First-principles data

cubic yttria (Ia-3), Va_O, charge +1, spin 1/2, about C1 symmetry, nucleus: Y with 5 O at 2.17 to 2.27 Å, 4.23 Å from the atom with the most spin by DFT-HSE06 (remark: hardly checked against measurements for such a metal; the orbital term is left out, and may be large; the isotropic part lacks core polarization) → smallest-magnitude principal component of A(⁸⁹Y) -37.1 MHz, ⁸⁹Y principal hyperfine coupling constant (intermediate in magnitude) -37.3 MHz, yttrium-89 principal hyperfine coupling of greatest magnitude -53.2 MHz